Task: estimate the r2SCAN+rVV10 result for the etch step *TiBr2 + HBr(g) → *TiBr2-Br + H (on 1 O) (HBr splitting its H-Br bond; once the site has reacted with 2 HBr) on TiO$_2$(101) (anatase, clean surface) (1.16 nm² cell) (remark: the reference surface relaxed to a lower form; the saddle covers only a later part of the step; the site starts with other ligands than the equation's).
Answer: Ti-Br distance at the transition state (a bond that the reaction forms) 2.96 Å and Br-H distance at the transition state (a bond that the reaction breaks) 1.50 Å